Computed values

When B31 manganese phosphide(001) surface (11.7 Å thick) is calculated with GGA-PBE, the E_vac − EF is 4.92 eV.